Simulation summary

- AuGaTiS₄ (P2₁/c, monoclinic): r²SCAN+rVV10 volume per atom 21.2 Å³/atom
- Mn₃Ni₂₄Sn₅ (Pm-3m, cubic), (110) surface plane: r2SCAN surface formation energy 1.96 J m-2
- Ni₄AlPSe₄ (R3m, rhombohedral): r²SCAN+rVV10 formation energy from the elements -0.55 eV per atom
- TaO₂(NO₃) (Cmcm, orthorhombic): r²SCAN+rVV10 calculated density 4.97 g cm⁻³, signed distance to the hull of all other phases (positive above) 101 meV/atom, E_coh per atom 5.48 eV per atom
- Mg₂Cd₅FeSn₄O₁₆ (P1, triclinic): r²SCAN+U elastic shear modulus 47 GPa, elastic modulus 126 GPa
- La₃MnFe₂C₆ (Amm2, orthorhombic), (131) surface plane: r2SCAN surface formation energy 1.28 J m-2
- Sr2LaCoO5 (P4/nmm): r²SCAN+U net magnetic moment μ 0.00 Bohr magnetons per atom
- marcasite-type osmium diphosphide (Pnnm, orthorhombic): r²SCAN+rVV10 computed E_g 0.91 eV [expt.: band gap 1.2 eV (C18)]
- MnFe2 (Fd-3m): r2SCAN computed E_g 0.00 eV
- VMn₃C (P4/mmm, tetragonal), (110) surface plane: r2SCAN work function Φ 4.29 eV
- Cu5NbO4 (P21/c): r2SCAN (remark: the magnetic order is undecided) net magnetic moment μ 0.05 Bohr magnetons per atom
- Cu₄WSe₅ (P-1, triclinic): r²SCAN+rVV10 calculated density 7.30 g cm⁻³, signed distance to the hull of all other phases (positive above) 41 meV/atom, E_coh per atom 4.12 eV per atom, N(E_F) 0.48 per eV per atom